DFT-r2SCAN run on Y substituting for Ta in amorphous Ta4N, mean value over the sites sampled (remark: not checked against measurements; a learned potential made the glass; only 2 sites gave a value; sites were chosen for an easy hop of the host's atom) finished: binding energy to a neighboring Ta vacancy (positive = attractive) = 0.93 eV
PBEsol on r2SCAN geometries run on Cu substituting for Ta in amorphous Ta39Al14N47, mean value over the sites sampled (remark: not checked against measurements; a learned potential made the glass; some hops differ from the host atom's; sites were chosen for an easy hop of the host's atom) finished: binding energy to a neighboring Ta vacancy (positive = attractive) = -0.43 eV, vacancy-hop activation energy relative to Ta self-diffusion (migration barrier difference minus binding energy) = -0.73 eV